Formula; Case; Method; Remark; Shift of the vacuum level from the unmodified surface (against the potential deep in the slab) [eV]
initially bare Si(100), with buckled dimers (p(2×2)), after adsorbing 10.2 H per nm²; 1.18 nm² cell; rev-vdW-DF2//r²SCAN+rVV10; "a rebuilt layer, which a real surface needn't reach; r2SCAN+rVV10 missed its lab check on level shifts"; -0.30
Si0.5Ge0.5(100)-(2×1), with one H on each dimer atom, after replacing 3.3 H per nm² by Cl; 1.23 nm² cell; rev-vdW-DF2//r²SCAN+rVV10; "one random arrangement of the alloy; r2SCAN+rVV10 missed its lab check on level shifts"; 0.62
bromine-modified amorphous InGaZnO4 (bare starting surface, 0.9 substitutions/nm², each replacing one O with 2 Br); 1.16 nm² cell; rev-vdW-DF2//r²SCAN+rVV10; one patch of a glass that a learned potential made; 0.07
hydroxylated bixbyite In2O3(111) with a bridging OH coverage of 3.4 per nm², in which 1.1 OH per nm² have been replaced by Br; 1.78 nm² cell; RPBE//r²SCAN+rVV10; -; 0.70
initially bare monoclinic HfO2(-111), after adsorbing 3.1 HF per nm²; 1.31 nm² cell; HSE06//r²SCAN+rVV10; a rebuilt layer, which a real surface needn't reach; 0.43
initially bare AlN(10-10) surface at HBr coverage of 9.7 nm⁻²; 0.93 nm² cell; RPBE//r²SCAN+rVV10; a rebuilt layer, which a real surface needn't reach; 2.74
Ge(100) slab with H surface coverage of 6.3 atoms per square nanometre, built from the bare p(2×2) surface with buckled dimers; 1.28 nm² cell; r²SCAN+rVV10; this method missed its lab check on level shifts; -0.21
initially bare monoclinic ZrO2(-111), after replacing 6.8 O per nm² by S; 1.33 nm² cell; HSE06//r²SCAN+rVV10; -; 1.58